Simulation summary

r²SCAN+rVV10 predicts that the etch step (*N)SiF3 + H(g) → *N• + SiHF3(g) (H• breaking the last Si-N back bond, from the Si side; once the site has reacted with 2 HF) on a-Si3N4 with coverages of 4.3 nm⁻² for F and 4.3 nm⁻² for NH (at a site with one Si that starts bonded to F at 1.57, F at 1.58, F at 1.58 and N at 1.67 Å, whose 1.67 Å bond breaks, 1.16 nm² cell) (remark: its edge-sharing tetrahedra may be unusually reactive; one patch of a glass that a learned potential made; one site of one small amorphous model; the surface is metastable, as it has a lower form) has a top of the slab's occupied states relative to vacuum at the end of the step, with any evolved gas removed of -6.03 eV, a bottom of the slab's unoccupied states relative to vacuum at the end of the step, with any evolved gas removed of -5.07 eV and a change in perpendicular dipole moment per cell from the starting surface to the end of the step (positive towards the vacuum, any evolved gas removed) of 0.10 e Å.
r²SCAN+rVV10 predicts that the etch step HBr(g) → Br (on 1 Zr) + H (on 1 O) (HBr splitting its H-Br bond, starting over Zr and O) on fluorinated monoclinic ZrO2(-111), with 18.0 F per nm² (1.33 nm² cell) (remark: the surface is metastable, as it has a lower form) has a slab HOMO energy vs. vacuum before the reaction step of -9.62 eV, a lowest unoccupied orbital energy of the initial slab on the absolute vacuum scale of -4.91 eV and an outward dipole moment of the cell at the TS relative to the unreacted surface of -0.08 e Å.
r²SCAN+rVV10 predicts that the etch step (*Ge)2(*GeH)Si(OH) + HF(g) + HF(g) → (*Ge)2(*GeH)SiF + HF(g) + H2O(g) (HF replacing OH, with a second HF as the proton's relay) on (OH + H)/Si0.5Ge0.5(100) (one Si–OH and one Ge–H per dimer, alternate sides of the row) (Si site with initial bond lengths Si-O 1.66 Å and Si-Ge 2.39, 2.39, 2.46 Å, breaking the 1.66 Å bond, 1.22 nm² cell) (remark: its k-points omit Γ, so the gap may be too wide; one random arrangement of the alloy) has a slab HOMO energy vs. vacuum before the reaction step of -4.73 eV, a lowest unoccupied orbital energy of the initial slab on the absolute vacuum scale of -3.24 eV and a top of the slab's occupied states relative to vacuum at the end of the step, with any evolved gas removed of -4.94 eV.
r²SCAN+rVV10 gives a full inhibitor layer of butanethiol (bound by BuSH + NH2* → C4H9S* + NH3) on Si(100)-(2×1):NH2,H (one pair per dimer, NH2 confined to one side of the dimer row) (supercell area 1.18 nm², surface density 3.4 molecules per nm²) (remark: this layer may not form) a slab HOMO energy vs. vacuum of -4.84 eV and a lowest unoccupied state of the slab, referenced to vacuum of -3.38 eV.
HSE06//r²SCAN+rVV10 predicts that amorphous HfO2 with 6.7 OH per nm², after adsorbing 1.7 HF per nm² (1.20 nm² cell) (remark: a rebuilt layer, which a real surface needn't reach; one patch of a glass that a learned potential made) has a highest occupied state of the slab relative to the vacuum level of -6.88 eV and an absolute conduction band edge energy of the slab (vacuum scale) of -1.41 eV.
r²SCAN+rVV10 gives the reaction O-H* + SiH3(NiPr2) → O-SiH2(NiPr2)* + H2 (first ligand exchange) on hydroxylated α-cristobalite SiO2(101) (single silanols, 4.9 OH/nm²) (simulation box cross-sectional area: 1.63 nm2) a top of the slab's occupied states referenced to vacuum after the step once any gaseous product has left of -5.98 eV, a lowest unoccupied orbital energy of the slab on the vacuum scale after the step, once any gaseous product has left of -1.03 eV and a net change over the step in the simulation cell's out-of-plane dipole (positive outwards, initial surface to final surface, any gas-phase product removed) of 0.51 e Å.
r²SCAN+rVV10 predicts that the etch step (*Ge)GeBr3 → *GeBr + GeBr2(g) (GeBr2 leaving; once the site has reacted with 2 Br2) on Ge(100)-(2×1), with one Br on each dimer atom (1.28 nm² cell) (remark: includes the strain of a crowded layer; its k-points omit Γ, so the gap may be too wide) has a slab HOMO energy vs. vacuum before the reaction step of -6.26 eV and a lowest unoccupied orbital energy of the initial slab on the absolute vacuum scale of -5.19 eV.
r²SCAN+rVV10 predicts that 1L MoS2, chlorine-for-sulfur substitution, 1.4 atoms/nm² (periodic surface cell, 1.40 nm² in area) has a highest occupied state of the slab relative to the vacuum level of -4.69 eV and an absolute conduction band edge energy of the slab (vacuum scale) of -4.35 eV.
r²SCAN+rVV10 predicts that an inhibitor layer of imidazole (bound by imidazole → imidazole*) on amorphous Al2O3 with 7.2 OH/nm² (supercell area 1.11 nm², surface density 0.9 molecules per nm²) (remark: one patch of a glass that a learned potential made; the slab has a lower form) has a slab HOMO energy vs. vacuum of -5.47 eV and a lowest unoccupied state of the slab, referenced to vacuum of -0.88 eV.
HSE06-D3(BJ)//r²SCAN+rVV10 predicts that an α-PdCl2(110) slab (periodic surface cell, 1.55 nm² in area) has a highest occupied state of the slab relative to the vacuum level of -7.51 eV and an absolute conduction band edge energy of the slab (vacuum scale) of -4.96 eV.
HSE06-D3(BJ)//r²SCAN+rVV10 gives amorphous HfOF2 (1.39 nm² cell) (remark: one site of one small amorphous model) a highest occupied state of the slab relative to the vacuum level of -9.80 eV and an absolute conduction band edge energy of the slab (vacuum scale) of -3.26 eV.
r²SCAN+rVV10 predicts that the etch step CH2F2(g) → CH2 (on 1 N) + 2 F (each on 1 Al) (CH2F2 breaking its C-F bond) on bare AlN(10-10) (0.93 nm² cell) has a slab HOMO energy vs. vacuum before the reaction step of -5.85 eV, a lowest unoccupied orbital energy of the initial slab on the absolute vacuum scale of -2.73 eV and an outward dipole moment of the cell at the TS relative to the unreacted surface of 0.18 e Å.
HSE06//r²SCAN+rVV10 predicts that hydroxylated anatase TiO2(001) (4.7 terminal OH nm⁻²) after exchange of 1.6 OH nm⁻² for F (periodic surface cell, 1.28 nm² in area) (remark: a rebuilt layer, which a real surface needn't reach) has a highest occupied state of the slab relative to the vacuum level of -9.14 eV and an absolute conduction band edge energy of the slab (vacuum scale) of -5.18 eV.
r²SCAN+rVV10 predicts that a neutral Si atom on Al's site in clean AlN(11-20) (1.07 nm² cell) (remark: includes a rearrangement of the surface; its k-points omit Γ, so the gap may be too wide; the reference has a trapped carrier, so it depends on that one's depth) has a highest occupied level of the slab (with Si in the fourth atomic layer, relative to vacuum) of -3.27 eV and a lowest unoccupied level of the slab (with Si in the fourth atomic layer, relative to vacuum) of -2.50 eV.
r²SCAN+rVV10 gives an inhibitor layer of aniline (bound by aniline + OH* → C6H6N* + H2O) on Cu2O(100) with a bridging OH density of 5.6 nm⁻², as a model of the native oxide on Cu (supercell area 1.43 nm², surface density 0.7 molecules per nm²) a slab HOMO energy vs. vacuum of -4.10 eV and a lowest unoccupied state of the slab, referenced to vacuum of -2.94 eV.
r²SCAN+rVV10 gives the etch step HF(g) → F (on 1 Zn) + H (on 1 O) (HF splitting its H-F bond, starting over Zn and O) on clean wurtzite ZnO(10-10) surface (simulation box with 1.34 nm² in-plane area) a slab HOMO energy vs. vacuum before the reaction step of -5.91 eV, a lowest unoccupied orbital energy of the initial slab on the absolute vacuum scale of -4.68 eV and a Δμ_⊥ per cell (initial surface → adsorbed products, outward positive) of -0.18 e Å.
r²SCAN+rVV10 gives a neutral O atom on C's site in hydrogen-terminated 4H-SiC(0001) surface (simulation box cross-sectional area: 0.98 nm2) (remark: includes a rearrangement of the surface; its k-points omit Γ, so the gap may be too wide) a highest occupied level of the slab (with O in the second atomic layer, relative to vacuum) of -4.68 eV, a lowest unoccupied level of the slab (with O in the second atomic layer, relative to vacuum) of -3.30 eV, a highest occupied level of the slab (with O in the fourth atomic layer, relative to vacuum) of -4.91 eV and a lowest unoccupied level of the slab (with O in the fourth atomic layer, relative to vacuum) of -3.32 eV.